{"formula": "MgCd2ZnS2O2", "sg": "Pm", "xc": "HSE06 hybrid DFT", "volume [Å³ per atom]": 18.1}